Computed values

| Crystal | Symmetry | Method | Remark | B/G | Speed of sound (longitudinal) [km/s] | Shear sound velocity [km/s] | Mean sound speed [km/s] | T_D [K] | Minimum lattice thermal conductivity κ_min [W m⁻¹ K⁻¹] |
|---|---|---|---|---|---|---|---|---|---|
| MgTiN2 | R-3m | r²SCAN | - | 1.28 | 10.2 | 6.32 | 6.97 | 971 | 2.8 |
| Mg2MoPt9 | P4/mmm | r²SCAN | metallic, and in good metals electrons carry most of the heat | 2.28 | 4.56 | 2.40 | 2.68 | 323 | 0.85 |
| Mn2Si4O11 | P-1 | r2SCAN+U | - | 1.68 | 6.79 | 3.91 | 4.34 | 572 | 1.6 |
| GaCuLaSrO5 | Cc | r²SCAN | - | 2.18 | 5.70 | 3.04 | 3.39 | 423 | 1.1 |
| CoLa2CaO6 | P-1 | r2SCAN+U | - | 2.70 | 5.83 | 2.90 | 3.26 | 414 | 1.2 |
| Al2Sr5Si7 | C2/m | r²SCAN | metallic, and in good metals electrons carry most of the heat | 1.47 | 5.37 | 3.21 | 3.55 | 362 | 0.77 |
| ZnNi2Y6 | Immm | r²SCAN | metallic, and in good metals electrons carry most of the heat | 2.40 | 4.13 | 2.14 | 2.40 | 245 | 0.55 |
| SrSb2O6 | P6_3/mcm | r²SCAN | - | 2.26 | 5.50 | 2.90 | 3.24 | 395 | 1.1 |
| SrSb2B4O12 | C2/c | r²SCAN | - | 2.33 | 5.57 | 2.91 | 3.25 | 428 | 1.2 |
| Al5PtFe4 | P4/mmm | r²SCAN | metallic, and in good metals electrons carry most of the heat | 1.53 | 5.60 | 3.31 | 3.67 | 468 | 1.2 |
| La5Pb3Sb | P63/mcm | r²SCAN | metallic, and in good metals electrons carry most of the heat | 1.81 | 3.06 | 1.72 | 1.92 | 176 | 0.34 |
| ZrSc2P2 | P4/mbm | r²SCAN | metallic, and in good metals electrons carry most of the heat | 1.44 | 6.84 | 4.11 | 4.54 | 514 | 1.2 |
| Ga2Eu3P4 | C2/c | r²SCAN | - | 1.69 | 4.24 | 2.44 | 2.71 | 281 | 0.62 |
| Mn2Pd9Cu | P4/mmm | r²SCAN | metallic, and in good metals electrons carry most of the heat | 3.03 | 4.74 | 2.27 | 2.55 | 311 | 0.86 |
| Ba2ZnBiP | P21/m | r2SCAN+rVV10 | - | 1.81 | 3.17 | 1.79 | 1.99 | 182 | 0.35 |
| MgAg2F8 | P2_1/c | r²SCAN | - | 1.81 | 3.59 | 2.03 | 2.25 | 283 | 0.76 |
| Al2PtY | Cmcm | r²SCAN | metallic, and in good metals electrons carry most of the heat | 1.68 | 5.03 | 2.90 | 3.22 | 359 | 0.85 |
| AgSc2La | P4/mmm | r²SCAN | metallic, and in good metals electrons carry most of the heat | 1.67 | 4.04 | 2.33 | 2.59 | 262 | 0.56 |
| Al3Sc12Y | P4/mmm | r²SCAN | metallic, and in good metals electrons carry most of the heat | 1.58 | 5.91 | 3.46 | 3.84 | 401 | 0.88 |
| YBa3B9O18 | P6_3/m | r²SCAN | - | 1.87 | 5.04 | 2.82 | 3.14 | 405 | 1.1 |
| Au6Mg12Ba | R-3m | r²SCAN | metallic, and in good metals electrons carry most of the heat | 2.45 | 3.35 | 1.72 | 1.93 | 204 | 0.48 |
| Ru6NbZr5 | Immm | r²SCAN | metallic, and in good metals electrons carry most of the heat | 2.38 | 5.77 | 2.99 | 3.35 | 388 | 0.99 |
| Sr2MnGaS5 | P1 | r²SCAN | - | 1.78 | 4.68 | 2.66 | 2.95 | 311 | 0.70 |
| Cr3GaMn2O8 | R-3m | r2SCAN+U | - | 2.66 | 7.41 | 3.71 | 4.16 | 561 | 1.7 |
| In3Rh2TiZr2 | Amm2 | r²SCAN | metallic, and in good metals electrons carry most of the heat | 2.23 | 4.93 | 2.61 | 2.92 | 324 | 0.79 |
| Ga3IrY | Pm-3m | r²SCAN | metallic, and in good metals electrons carry most of the heat | 2.05 | 4.75 | 2.58 | 2.88 | 331 | 0.82 |
| Al3Zr3N | Fd-3m | r²SCAN | metallic, and in good metals electrons carry most of the heat | 1.53 | 7.12 | 4.21 | 4.67 | 546 | 1.3 |
| V2Ga2Al7 | C2/m | r²SCAN | metallic, and in good metals electrons carry most of the heat | 1.74 | 6.62 | 3.78 | 4.20 | 501 | 1.3 |
| FeV11B8 | P2/m | r²SCAN | metallic, and in good metals electrons carry most of the heat | 1.25 | 9.54 | 5.94 | 6.55 | 915 | 2.6 |
| CuMoC2O4NH5 | P-1 | r²SCAN | - | 2.26 | 4.13 | 2.18 | 2.44 | 327 | 0.96 |
| Sc10Sb3Te3 | P-62m | r²SCAN | metallic, and in good metals electrons carry most of the heat | 1.89 | 4.92 | 2.74 | 3.05 | 320 | 0.72 |
| Cr2MnBaO8 | P-3m1 | r2SCAN+U | - | 2.56 | 5.05 | 2.56 | 2.87 | 340 | 0.90 |